First-principles data

Cs1 Pd1 Rb1 Se2(100) (Imm2, No. 44), film 3.8 angstroms in thickness / hybrid DFT (HSE06) / ionisation energy: 3.97 eV
TiAs (P213), (001) surface, 12.5 Å film / MACE-MPA-0 (machine-learned potential) / surface energy γ: 1.11 J/m2
F1 La1 S1(11-20) (P-6m2, No. 187), film 16.4 angstroms in thickness / DFT (PBEsol) / ionisation energy: 5.02 eV
C6 Nb1 Ta2 Ti5 (Amm2, No. 38) / DFT (PBEsol) / mean atomic volume: 11.5 Å³/atom
Ca1 Mg1 Sb1(100) (I4/mmm, No. 139), film 8.8 angstroms in thickness / DFT (r2SCAN) / near-Fermi-level density of states (DOS, window half-width ≈ 0.2 eV): 0.344 states/eV per atom
KAg3CdC6N6 (P312), neutral H interstitial, 34-atom cell / DFT (PBEsol) (remark: doubtful: the cell isn't fully relaxed) / net magnetic moment of the simulation cell (spin only): 0.999 μ_B / largest single-site spin moment (m_max): 0.183 μ_B
C1 N2 O3 Ti12 (Cmm2, No. 35) / DFT (r2SCAN) / near-Fermi-level density of states (DOS, window half-width ≈ 0.4 eV): 0.517 states/eV per atom
Nb11W (Immm), (001) surface, 9.8 Å film / DFT (r2SCAN) / average nearest-neighbor distance: 2.734 Å / separation of the film's two opposite outermost atomic planes: 7.910 Å / smallest interatomic separation: 2.670 Å
Ir1 Ru3 (P6_3/mmc, No. 194), copper dopant on a ruthenium site, 1 out of 18 / DFT-LDA / near-Fermi-level density of states (DOS, window half-width ≈ 0.4 eV): 0.879 states/eV per atom
Ru6 V5 Zn1(010) (Cmmm, No. 65), film 18.9 angstroms in thickness / DFT (PBEsol) / surface energy γ: 2.97 J/m2
Fe3 Pt2, (001)-cut slab, ~9 Å thick ({100} of the parent cubic lattice), outermost Fe replaced by Co / DFT (PBEsol) / calculated energy band gap: 0.00 eV
C4 Hf1 N1 Zr7 (R3m, No. 160) / r2SCAN+SOC (remark: doubtful: it includes the strain energy of another functional's geometry) / ΔH_mix relative to Hf8C4N (R-3m) and Zr8C4N (R-3m): -0.779 meV atom⁻¹